Simulation summary

compound	space group	system	functional	remark	result
Ta7Cr	No. 166	-	DFT (LDA)	-	density of states N(E) averaged over approximately E_F ± 0.2 eV 1.242 states/eV per atom
K2TaCl6	No. 225	-	DFT-PBEsol	-	density of states N(E) averaged over approximately E_F ± 0.2 eV 0.887 states/eV per atom
V8Cd	No. 139	-	DFT-r2SCAN	-	density of states N(E) averaged over approximately E_F ± 0.2 eV 1.232 states/eV per atom
Cs2MgPbP2	No. 115	-	rSCAN	-	density of states N(E) averaged over approximately E_F ± 0.2 eV 0.195 states/eV per atom
W3As4	I4/mmm	-	DFT-PBEsol	-	density of states N(E) averaged over approximately E_F ± 0.2 eV 0.556 states/eV per atom
RuPt3	P4/nmm	at 5 GPa	DFT-r2SCAN	-	density of states N(E) averaged over approximately E_F ± 0.2 eV 1.217 states/eV per atom
Zr6N	No. 162	uniaxial strain ∥ [11-20]: +1%	OFR2	-	density of states N(E) averaged over approximately E_F ± 0.2 eV 0.859 states/eV per atom
CoPdAu2Sn4	No. 12	biaxially strained by -0.8% in the (100) plane	DFT-r2SCAN	-	density of states N(E) averaged over approximately E_F ± 0.2 eV 0.483 states/eV per atom; elastic strain energy 1.531 meV/atom; direction-averaged in-plane stress σ_ip (positive for tension) -1.478 GPa
Ti2Te	Cmcm	-	DFT-PBEsol	-	density of states N(E) averaged over approximately E_F ± 0.2 eV 0.867 states/eV per atom
Ti5TaSb2	No. 115	+2% strain along the [001] axis, no transverse cell relaxation	DFT-r2SCAN	doubtful: the average over energy may be far from the value at the Fermi level itself, and can even change the other way	density of states N(E) averaged over approximately E_F ± 0.2 eV 1.500 states/eV per atom
PSb2Te4	R-3m	-	DFT (LDA)	-	density of states N(E) averaged over approximately E_F ± 0.2 eV 0.532 states/eV per atom; G_VRH 13.94 GPa; Young's modulus E in the Hill approximation 38.40 GPa; elastic stiffness c11 71.57 GPa; elastic stiffness c12 49.99 GPa; elastic stiffness c13 40.71 GPa
NbIr2	No. 12	-	BEEF-vdW	-	density of states N(E) averaged over approximately E_F ± 0.2 eV 0.941 states/eV per atom